Simulation summary

LiMg(SO4)F [P-1] by r2SCAN => hole mass mh at 15 degrees from [101] 6.0 m_0, hole effective mass at 10° from the b axis 8.5 m_0, hole band mass in a direction inclined at 20° to [100] 39 m_0
BaAgFeF₇ [No. 9] by r2SCAN+U => mh* (⊥ bc plane) 31 m_0
KInUCl₆ [No. 163] by r2SCAN+U => m* of holes parallel to the (001) plane 3.3 m_0, hole mass parallel to the c-axis 33 m_0
BaSb₂Se₄ [No. 14] by r2SCAN+rVV10 => hole effective mass at 12° from the c* axis 0.69 m_0, hole band mass in a direction inclined at 12° to [100] 1.4 m_0, hole effective mass along b 9.8 m_0
Sr2BN2F [Pnma] by r2SCAN => hole effective mass along b 0.94 m_0, hole effective mass along the a axis 1.4 m_0, hole mass parallel to the c-axis 2.9 m_0
Ca3PuBr8 [R-3m] by r2SCAN+rVV10 => m* of holes parallel to the (001) plane 31 m_0
C8H16N6O6S2 [P-1] by r2SCAN+rVV10 => hole effective mass at 16° from the normal to the ac plane 7.7 m_0, hole mass mh at 20 degrees from [111] 16 m_0, valence-band hole effective mass at an angle of 16° to the reciprocal axis a* 25 m_0
Cu3O2(SO4) [P21] by r2SCAN => hole effective mass along b 10 m_0